First-principles data

* tetragonal Hf₄NbZn₅(101) surface in P4/mmm, thickness t = 9.8 Å: optB88-vdW (remark: doubtful: it includes the strain energy of another functional's geometry) surface energy σ 1.9 J m-2
* monoclinic Ca₅Au₂(001) surface in C2/c, thickness t = 11.4 Å: PBEsol surface energy σ 0.7 J m-2
* ST12 Ge(100) surface, slab thickness 11.9 Å, H-passivated: HSE06 conduction band minimum below the vacuum level 3.6 eV
* rhombohedral Ba₄CaTe₅ in R-3m: HSE06 mean atomic volume 41 Å^3/atom
* Ca3ZrPd4 in P4/mmm, (110) surface, 7.2 Å film: HSE06 computed band-gap energy 0.0 eV
* tetragonal VPd₁₄Al in P4/mmm, neutral vanadium on the Pd site (site 4 of 5), calculated in a cell of 32 atoms: LDA electronic density of states near the Fermi level (within about 0.4 eV) 1.044 states/eV per atom, DOS spin polarization near E_F 2.39 %, net magnetic moment of the simulation cell (spin only) 0.545 μ_B, maximum local spin moment 0.686 μ_B
* Nb4ZnAlC2 in P-6m2, N substituting for C, 1 in 8: PBEsol substitutional energy -1.0 eV
* ZrMo₂Se₄Te₂, neutral Te vacancy (next to 1 Mo and 2 Zr) in a sheet, calculated in a cell of 27 atoms: PBEsol height difference Δz between the highest and lowest atoms 3.758 Å, mean outward relaxation of the nearest neighbours around the defect 0.152 Å, greatest distance moved by any host atom 0.295 Å
* Au3Ag2In3 in P63/mcm, Zn substituting for Ag, 1 in 8: HSE06 substitutional energy 0.0 eV
* CdZn2S3 in P63mc, Al substituting for Zn (site 2 of 2), 1 in 16: r²SCAN a 3.919 Å, cell length c 19.51 Å, ⟨d_NN⟩ (dopant site, 4-fold coordination) 2.316 Å, lattice volume change on a per-atom basis 0.959 %
* rhombohedral SnGe₄Se₄Te(11-20) surface in R3m, thickness t = 8.0 Å: r²SCAN surface energy σ 0.2 J m-2
* tetragonal BaCaZn(110) surface in I4mm, thickness t = 13.6 Å: PET-OMAD-S (machine-learned potential) surface energy σ 0.4 J m-2